Calculated properties

## tetragonal rhodium indium gallium hydride (Rh8In4Ga4H) (P4/mmm, no. 123), without spin polarization
r²SCAN results
formation enthalpy: -0.53 eV atom⁻¹

## orthorhombic AuSbP2F12 (Cmce, no. 64)
HSE06+D3 results
calculated VBM–CBM gap: 5.37 eV

## monoclinic BaSrTi2Si2O10 (Pc, no. 7), (100) slab
r²SCAN results
surface energy per unit area: 0.42 J/m²

## Pd5Au4In (Cmmm)
r²SCAN results
formation enthalpy: -0.25 eV atom⁻¹

## trigonal Cs2Ag intermetallic (P-3m1, no. 164), (01-13) slab
r²SCAN+rVV10 results
work function Φ: 1.83 eV

## cubic Ti4CN3 (Pm-3m, no. 221), neutral N vacancy, nitrogen chemical potential at its upper limit
r²SCAN results
formation energy E_f: 3.11 eV

## monoclinic KNaAl2Te2S2 (C2/c, no. 15)
G0W0@r²SCAN results
calculated E_g^G₀W₀: 4.25 eV

## orthorhombic tantalum gallium silicide (Ta5GaSi3) (Pnma, no. 62), (010) slab
r²SCAN results
work function Φ: 4.77 eV